Calculated properties

Q: What does DFT (r2SCAN) give for CaRb₂H₄ in I4/mmm, No. 139?
A: The splitting of the top two valence bands is 0.13 eV.

Task: estimate the r2SCAN+rVV10 shifted to the HSE06 gap result for ZrAg₄Se₄ in I4̄2m, No. 121.
Answer: calculated onset–gap separation (E_onset − E_gap) 0.47 eV, direct absorption onset at α = 10 μm⁻¹ 3.26 eV, optical absorption coefficient for vertical transitions at a wavelength of 589 nm 0.00 per μm and maximum theoretical PV efficiency for a 0.5-micrometer-thick absorber (direct absorption only) 10.9 %

Experiment gives Ti2MgO5 (Cmcm) a band gap of 3.6 eV (298 K).
Task: estimate the hybrid DFT (HSE06) result for Ti₂MgO₅ in P2₁, No. 4.
Answer: calculated band gap 4.63 eV

Task: estimate the r2SCAN+U result for Pu₃SrTl₂O₁₂ in P1̄, No. 2.
Answer: ΔE_hull 171 meV/atom and volumetric mass density 7.79 g/cc

Q: What does r2SCAN shifted to the HSE06 gap give for CuTlF₃ in I4/mcm, No. 140?
A: The direct absorption onset at α = 1 μm⁻¹ is 3.74 eV, the calculated onset–gap separation (E_onset − E_gap) is 0.09 eV, the direct absorption onset at α = 10 μm⁻¹ is 3.77 eV, the optical absorption coefficient for vertical transitions at a wavelength of 589 nm is 0.00 per μm and the maximum theoretical PV efficiency for a 0.5-micrometer-thick absorber (direct absorption only) is 0.4 %.

Q: What does DFT (r2SCAN) give for AuNiBa₂N in P4/mmm, No. 123?
A: The compression modulus is 63 GPa.

Task: estimate the DFT (r2SCAN) result for Al₂InY₂ in P4/mbm, No. 127.
Answer: absorption cross section per unit volume of a small sphere in water from 400 to 700 nm 14 μm²/μm³ and absorption cross section per unit volume of a small sphere in water from 700 to 1350 nm 5.4 μm²/μm³

Q: What does DFT (r2SCAN) give for In₃Au₄Y₂ in P3̄m1, No. 164?
A: The absorption cross section per unit volume of a small sphere in water from 400 to 700 nm is 19 μm²/μm³ and the absorption cross section per unit volume of a small sphere in water from 700 to 1350 nm is 2.7 μm²/μm³.